{"compound": "4H-SiC", "space_group": "P63mc", "system": "Ge on Si's site next to a vacancy of C, on the hexagonal site of Si and the quasi-cubic site of C, net spin 0 μB at charge 0 and 1 μB at charge -1, in a metastable form at charge -1", "method": "HISS", "remark": "such values missed their lab check", "emission width at 0 K (hole capture at charge -1) [eV]": 0.40}
{"compound": "diamond cubic Si", "system": "chromium-zinc pair (Crᵢ–Zn_Si), total magnetization (μB): 4 for q = 0, 5 for q = -1", "method": "DD-r²SCAN", "remark": "such values missed their lab check", "emission width at 0 K (electron capture at charge 0) [eV]": 0.09, "emission width at 0 K (hole capture at charge -1) [eV]": 0.10}
{"compound": "tetragonal GeO₂", "system": "germanium-site vanadium, total magnetization (μB): 0 for q = +1, 1 for q = 0", "method": "HISS", "remark": "such values missed their lab check", "emission width at 0 K (electron capture at charge +1) [eV]": 0.65}
{"compound": "MgO", "space_group": "Fm-3m", "system": "Hg on Mg's site, net spin 1 μB at charge -1 and 0 μB at charge -2", "method": "HISS", "remark": "such values missed their lab check", "emission width at 0 K (hole capture at charge -2) [eV]": 0.71}
{"compound": "zircon-type HfSiO₄", "system": "hafnium-site zinc (ZnHf), total magnetization (μB): 1 for q = -1, 0 for q = -2", "method": "DFT-HSE06", "remark": "one charge is never the lowest (negative U); such values missed their lab check", "emission width at 0 K (electron capture at charge -1) [eV]": 0.60}
{"compound": "ordered Hf₀.₅Zr₀.₅O₂", "space_group": "#7", "system": "hydrogen-carbon pair (Hᵢ–C_O), O site, 2 Hf + 2 Zr neighbours at a mean 2.19 Å, net moment 1 μB at charge 0 and 0 μB at charge -1, metastable form at charge 0", "method": "DD-r²SCAN", "remark": "one charge is never the lowest (negative U); the host also self-traps holes; such values missed their lab check", "emission width at 0 K (hole capture at charge -1) [eV]": 0.50}
{"compound": "2H-AlN", "system": "vacancy-carbon pair (VAl–CN), μ_tot(q = +1) = 1 μB, μ_tot(q = 0) = 0 μB, q = +1 in a metastable atomic configuration", "method": "DD-r²SCAN", "remark": "it has rearranged away from the named sites; one charge is never the lowest (negative U); the same atoms are lower as another defect; such values missed their lab check", "emission width at 0 K (electron capture at charge +1) [eV]": 0.59, "emission width at 0 K (hole capture at charge 0) [eV]": 0.49}
{"compound": "InGaZnO₄", "space_group": "#10", "system": "oxygen-tungsten pair (Oᵢ–W_In), ordered-cation cell, In site, coordination number 6 (O), d_avg = 2.19 Å, M = 1 μB (q = +2), M = 0 μB (q = +1), metastable at q = +2", "method": "DD-r²SCAN", "remark": "one charge is never the lowest (negative U); such values missed their lab check", "emission width at 0 K (electron capture at charge +2) [eV]": 0.50}
{"compound": "α-Al₂O₃", "system": "tungsten in an interstitial position (Wᵢ), μ_tot(q = +3) = 1 μB, μ_tot(q = +2) = 2 μB, q = +3 in a metastable atomic configuration", "method": "DD-r²SCAN", "remark": "one charge is never the lowest (negative U); the same atoms are lower as another defect; such values missed their lab check", "emission width at 0 K (electron capture at charge +3) [eV]": 0.78, "emission width at 0 K (hole capture at charge +2) [eV]": 0.77}
{"compound": "ferroelectric orthorhombic HfO₂", "system": "hafnium-site indium (InHf), total magnetization (μB): 1 for q = 0, 0 for q = -1", "method": "HISS", "remark": "the same atoms are lower as another defect; such values missed their lab check", "emission width at 0 K (electron capture at charge 0) [eV]": 0.54}
{"compound": "cassiterite (SnO₂)", "system": "tin-site gallium (GaSn), total magnetization (μB): 1 for q = 0, 0 for q = -1", "method": "HISS", "remark": "such values missed their lab check", "emission width at 0 K (electron capture at charge 0) [eV]": 0.55}
{"compound": "beta-Si₃N₄", "space_group": "#176", "system": "silicon-boron pair (SiN–BSi), 3-fold Si-coordinated N site, mean distance 1.73 Å, total magnetic moment 1 μB for q = +1 and 0 μB for q = 0", "method": "HISS", "remark": "the same atoms are lower as another defect; such values missed their lab check", "emission width at 0 K (electron capture at charge +1) [eV]": 0.76, "emission width at 0 K (hole capture at charge 0) [eV]": 0.70}